the trigonal Sb<sub>2</sub>Te(0001)/antifluorite Rh<sub>2</sub>P(111) interface was studied in r2SCAN+rVV10, where its work of separation equals 1.49 J m⁻², its shortest nearest-neighbour distance across the interface equals 2.52 angstrom and its interfacial contact potential equals 0.0549 eV.
Within r2SCAN+rVV10, Fm-3m NaCl(100) on P-4m2 Ga2AsP(001) [zincblende (100)] is found to have a work of separation of 0.456 J m⁻², a shortest nearest-neighbour distance across the interface of 2.91 angstrom and an interface dipole (ID) of -1.19 eV.
the interface between Sn(100) and S-terminated 211 MAX-structured Ti<sub>2</sub>SC(0001) was studied in r2SCAN+rVV10, where its work of separation equals 1.05 J m⁻², its work of adhesion (lesser of the work of separation and twice the metal surface energy) equals 1.05 J m⁻², its contact angle (CA) equals 39.1 ° and its interface distance d<sub>int</sub> equals 2.64 angstrom.
the interface between Cu(111) and paratellurite-structured TeO<sub>2</sub>(101) was studied in r2SCAN+rVV10 (remark: this method failed a lab check: a work of adhesion's change between two substrates), where its work of separation equals 0.780 J m⁻², its work of adhesion (lesser of the work of separation and twice the metal surface energy) equals 0.780 J m⁻² and its contact angle (CA) equals 125 °.
the orthorhombic InS(010)/rhombohedral InGaZnO<sub>4</sub>(11-20) interface was studied in r2SCAN+rVV10, where its work of separation equals 1.50 J m⁻², its shortest nearest-neighbour distance across the interface equals 2.17 angstrom and its interface dipole (ID) equals 2.00 eV.
I4/m Nb5Se4(110) on P4/nmm BaHCl(101) was studied in r2SCAN+rVV10 (remark: this method failed a lab check: work of separation), where its work of separation equals 0.685 J m⁻².
the cubic Mo<sub>3</sub>Ga(100)/cubic TiC(100) interface was studied in r2SCAN+rVV10, where its work of separation equals 2.95 J m⁻², its shortest nearest-neighbour distance across the interface equals 1.99 angstrom and its interfacial contact potential equals -0.490 eV.
Within r2SCAN+rVV10, the rock-salt NdS(100)/orthorhombic SiS<sub>2</sub>(010) interface (remark: this method failed a lab check: work of separation) is found to have a work of separation of 0.550 J m⁻².
the tetragonal HgCdTe<sub>2</sub>(112) [zincblende (110)]/hexagonal MoTe<sub>2</sub>(0001) interface was studied in r2SCAN+rVV10, where its work of separation equals 0.208 J m⁻², its shortest nearest-neighbour distance across the interface equals 3.64 angstrom and its interface dipole (ID) equals -0.00548 eV.
the rhombohedral GeSb<sub>2</sub>Te<sub>4</sub>(0001)/tetragonal ZrO<sub>2</sub>(101) interface was studied in r2SCAN+rVV10, where its work of separation equals 0.328 J m⁻², its shortest nearest-neighbour distance across the interface equals 3.22 angstrom and its interface dipole (ID) equals -0.196 eV.
Within r2SCAN+rVV10, the tetragonal Ti<sub>5</sub>Se<sub>4</sub>(110)/rhombohedral Bi(0001) interface is found to have a work of separation of 0.550 J m⁻², a shortest nearest-neighbour distance across the interface of 3.06 angstrom and an interfacial contact potential of -0.577 eV.
the hexagonal Zr<sub>3</sub>Al<sub>3</sub>C<sub>5</sub>(0001)/fcc Cu(111) interface, fit 2 was studied in r2SCAN+rVV10, where its work of separation equals 3.06 J m⁻², its shortest nearest-neighbour distance across the interface equals 2.39 angstrom and its interfacial contact potential equals -1.98 eV.